Computed values

MgTiNb [Cmme] / r2SCAN / EFG Vzz (Mg): -0.60 ×10²¹ V/m² / electric field gradient asymmetry η at the magnesium nucleus: 0.70 / modulus of the magnesium nuclear quadrupole coupling e²Qq/h: 2.89 MHz / maximum magnesium nuclear quadrupole resonance (NQR) frequency: 0.803 MHz / EFG Vzz (Ti): -1.71 ×10²¹ V/m² / electric field gradient asymmetry η at the titanium nucleus: 0.90
LaZn2As2 [P-3m1] / r2SCAN / EFG Vzz (La): -0.40 ×10²¹ V/m² / electric field gradient asymmetry η at the lanthanum nucleus: 0.00 / modulus of the lanthanum nuclear quadrupole coupling e²Qq/h: 2.02 MHz / maximum lanthanum nuclear quadrupole resonance (NQR) frequency: 0.432 MHz / EFG Vzz (Zn): -0.20 ×10²¹ V/m² / electric field gradient asymmetry η at the zinc nucleus: 0.00
LaMnCuP2 [I-4m2] / r2SCAN / EFG Vzz (La): 1.19 ×10²¹ V/m² / electric field gradient asymmetry η at the lanthanum nucleus: 0.06 / modulus of the lanthanum nuclear quadrupole coupling e²Qq/h: 5.93 MHz / maximum lanthanum nuclear quadrupole resonance (NQR) frequency: 1.27 MHz / EFG Vzz (Mn): 0.89 ×10²¹ V/m² / electric field gradient asymmetry η at the manganese nucleus: 0.07
Lu5Sn3O [I4/mcm] / r2SCAN / EFG Vzz (O): -0.07 ×10²¹ V/m² / electric field gradient asymmetry η at the oxygen nucleus: 0.00 / modulus of the oxygen nuclear quadrupole coupling e²Qq/h: 0.042 MHz / maximum oxygen nuclear quadrupole resonance (NQR) frequency: 0.013 MHz
Tm2H4S [R-3m] / r2SCAN / EFG Vzz (S): 1.48 ×10²¹ V/m² / electric field gradient asymmetry η at the sulfur nucleus: 0.00 / modulus of the sulfur nuclear quadrupole coupling e²Qq/h: 2.49 MHz / maximum sulfur nuclear quadrupole resonance (NQR) frequency: 1.24 MHz
GaF3 [Pnma] / r2SCAN / EFG Vzz (Ga): -0.31 ×10²¹ V/m² / electric field gradient asymmetry η at the gallium nucleus: 0.37 / modulus of the gallium nuclear quadrupole coupling e²Qq/h: 1.30 MHz / maximum gallium nuclear quadrupole resonance (NQR) frequency: 0.664 MHz
CaMg2Ga6 [P6/mmm] / r2SCAN / EFG Vzz (Ca): 0.65 ×10²¹ V/m² / electric field gradient asymmetry η at the calcium nucleus: 0.00 / modulus of the calcium nuclear quadrupole coupling e²Qq/h: 0.639 MHz / maximum calcium nuclear quadrupole resonance (NQR) frequency: 0.137 MHz / EFG Vzz (Mg): 0.28 ×10²¹ V/m² / electric field gradient asymmetry η at the magnesium nucleus: 0.00
YNiRu2C [P4/mmm] / r2SCAN / EFG Vzz (Y): -2.20 ×10²¹ V/m² / electric field gradient asymmetry η at the yttrium nucleus: 0.00 / EFG Vzz (Ni): 4.16 ×10²¹ V/m² / electric field gradient asymmetry η at the nickel nucleus: 0.00 / modulus of the nickel nuclear quadrupole coupling e²Qq/h: 16.3 MHz / maximum nickel nuclear quadrupole resonance (NQR) frequency: 8.14 MHz